compound, space group, system, functional, result
Sr₂Au₆Pb, Fm3̄m, -, r2SCAN meta-GGA, density of states within about 0.2 eV of the Fermi level 0.301 states/eV per atom
Bi2Te3-type In2Te3, R-3m, at 0.5 GPa, PBEsol+D3(BJ), density of states within about 0.2 eV of the Fermi level 0.293 states/eV per atom
Zr3Se, Cmcm, +3% uniaxial strain along [010], GGA-PBEsol, "density of states within about 0.2 eV of the Fermi level 0.703 states/eV per atom; energy relative to the unstrained cell 7.823 meV/atom; uniaxial stress, positive in tension 3.891 GPa"
Nb₂NiPt, P2/m, -, SCAN+rVV10, density of states within about 0.2 eV of the Fermi level 0.943 states/eV per atom